amorphous Hf64Si36 oxynitride with 30% N by r²SCAN with HSE06's shift (remark: a learned potential made the glass) => calculated E_Tauc 4.02 eV, n at 633 nm 2.093
amorphous Al78Si22 oxide by r²SCAN+rVV10 (remark: a learned potential made the glass) => mass per unit volume 3.030 g/cm^3, E-modulus 130 GPa, average coordination number of the cations 4.48, average distance between bonded atoms 1.780 Å, energy of formation -3.14 eV/atom
Se₈₅Sn₁₅ glass by r²SCAN with HSE06's shift (remark: a learned potential made the glass; this method failed a lab check: Tauc gap, between like materials) => calculated E_Tauc 1.41 eV
Ga₂O₃-doped SnO₂ glass (20.5 mol% Ga₂O₃) by r2SCAN (remark: a learned potential made the glass) => static k value 13.5
Se₄₄As₂₅S₂₄Te₇ glass by r²SCAN+rVV10 (remark: a learned potential made the glass) => mass per unit volume 3.998 g/cm^3, E-modulus 13.6 GPa, average number of nearest neighbors per atom 2.28, average distance between bonded atoms 2.375 Å, energy of formation 0.0103 eV/atom
amorphous Hf52La37Al11 oxide by r²SCAN with HSE06's shift (remark: a learned potential made the glass) => calculated E_Tauc 5.48 eV, n at 633 nm 2.030
ZnO-Ga₂O₃-SiO₂-SnO₂ glass (15.1 mol% SiO₂, 8.6 mol% SnO₂ and 7.5 mol% Ga₂O₃, balance ZnO) by r2SCAN (remark: a learned potential made the glass) => static k value 11.1
amorphous Ge34Sb9Te36S21 by r²SCAN+rVV10 (remark: a learned potential made the glass) => mass per unit volume 4.901 g/cm^3, E-modulus 23.8 GPa, average number of nearest neighbors per atom 2.81, average distance between bonded atoms 2.592 Å, energy of formation -0.0471 eV/atom